{"compound": "Y on Hf's site near the interface of monoclinic HfO2(001) on amorphous SiO2", "system": "0.9 Å into the monoclinic HfO2 from interface 2, at a site bonded to 7 O", "method": "HISS", "remark": "one site in one model; shallow levels aren't counted", "favoured charge state with the Fermi level at the valence band edge of monoclinic HfO2 [e]": 1, "charge state of lowest formation energy, Fermi level at the CBM of monoclinic HfO2 [e]": -1}